- W(110) with adsorbed SiCH3: r²SCAN+rVV10//rev-vdW-DF2 (remark: the same calculation in rev-vdW-DF2 missed its lab check) formation energy relative to CH$_{4}$(g), SiH$_{4}$(g) and H$_{2}$(g) -1.75 eV
- GaF$_{2}$(CO)⁺ formation from gas-phase GaF$_{3}$(CO) (e⁻ + GaF$_{3}$(CO) → GaF$_{2}$(CO)⁺ + F + 2e⁻): B2GP-PLYP-D3(BJ)//ωB97X-D3(BJ) (remark: not checked against measurements) thermodynamic energy threshold E$_{thr}$ at 0 K 13.52 eV
- Me2S adsorbed on α-cristobalite SiO2(101) with 4.9 single silanols per nm², adsorbed as the whole molecule, 0.61 per square nanometre: r²SCAN+rVV10 (remark: this method missed its lab check) adsorbate binding energy E$_{b}$ (more negative = stronger binding) -0.63 eV
- interstitial K atom in a-SiC:H with 42% H, +1 charge state, Fermi level at the middle of the gap, averaged over supercells using the most stable site in each: r2SCAN (remark: not checked against measurements; the glass is a bond-switching model; the glass settled further in some cells) insertion energy relative to bulk K -0.44 eV, solution energy relative to a free potassium atom -1.28 eV
- single H2O inserted into amorphous In-Ga-Zn oxide (3:1:2 cation ratio) as an intact molecule or an OH pair, at a site beside a void where it rests at charge 0 as two hydroxyls, with O bonded to Zn at 2.05 Å, In at 2.23 Å, In at 2.36 Å, and O bonded to In at 2.07 Å, In at 2.15 Å, Fermi level at the conduction band minimum, against water vapour: HSE06 (remark: a learned potential made the glass; not checked against measurements, and a related check on crystals missed; without dispersion; one site in one model) E$_{f}$ (q = 0) -0.56 eV
- Sc(MeCp)3 adsorbed on Al/Sc-terminated Al3Sc(111): optB88-vdW//rev-vdW-DF2 (remark: the same calculation in rev-vdW-DF2 missed its lab check) adsorption energy ΔE$_{ads}$ (exothermic negative) -1.71 eV, formation energy (reference species: Sc(s), CH$_{4}$(g), H$_{2}$(g)) 14.28 eV
- Au in #225, freestanding NW (wire axis ∥ [100], D = 0.87 nm), 14 atoms per unit cell, T = 300 K, transport along the wire axis, projected onto atomic spheres: r2SCAN (remark: partly reconstructed from the ideal cut) fraction of the ballistic conductance carried by undercoordinated atoms 84.0 %
- InGaZnO$_{4}$ in a low-density amorphous state at 4.75 g/cm³, Zn atom (bonded to 3 O; 3.97 Å from the defect) at an O vacancy holding one H (charge +1; as H on metal; the missing O was bonded to 2 Ga and 1 Zn; nearest metals Zn at 2.0 Å, Ga at 2.5 Å, Ga at 3.3 Å, In at 3.6 Å and In at 3.7 Å): r2SCAN (remark: not checked against measurements; a learned potential made the glass; includes a lasting rearrangement of the glass; without the cell's charged background, about 0.2 eV higher per unit of positive charge; with the core hole its sign may differ) initial-state zinc 1s core-electron binding energy minus its mean value in the film without defects 0.48 eV, Zn 1s binding energy shift in the initial-state approximation, relative to the same atom without the defect 0.05 eV
- adsorbate-free Ir(111), surface Ir atom (bonded to 9 Ir, and to Zr of the adsorbate; level with the adsorbate-free surface's top heavy atom) beside intact adsorbed ZrCl4, at a coverage of 0.98/nm²: PBEsol ΔSCF on r²SCAN+rVV10 geometries (remark: its lab check passed, but had no case like this) Ir 4f7/2 core-electron binding energy (CEBE) from E$_{F}$ on a scale anchored to one measured line 60.42 eV, ΔBE(Ir 4f7/2) vs. the substrate peak -0.38 eV
- the reaction Ni(PF3)3* → Ni(PF3)2* + PF3* on Ni-terminated δ-Ni2Si(100) (axes b < a < c): rev-vdW-DF2 (remark: a reactant or product has no intact minimum) TS Ni···P distance (bond cleavage) 2.64 Å, magnitude of the imaginary frequency at the transition state in the rigid-slab approximation 59 cm^-1, net Bader charge on the adsorbate in the activated complex -0.28 e
- Cu-alloyed Rh(111), with a top-layer Cu fraction of 0.25: r²SCAN+rVV10 (remark: the program warned about an electronic state; the slab's magnetism may be an artefact; the added element's arrangement is assumed) E$_{vac}$ − E$_{F}$ 5.08 eV
- free-standing Hf$_{0.5}$Zr$_{0.5}$O$_{2}$ slab (parent phase: antipolar orthorhombic Pbca, orientation: (010), cation layers: 6), 2 H$_{2}$O adsorbed on each side of the slab per 51 Å² cell, Hf and Zr on alternating planes, indexed to a 10.0 × 5.2 × 5.1 Å bulk cell: LDA on r²SCAN+rVV10 geometries (remark: not checked against measurements; sensitive to the arrangement of H) magnitude of the vacuum-level step across the film 0.24 eV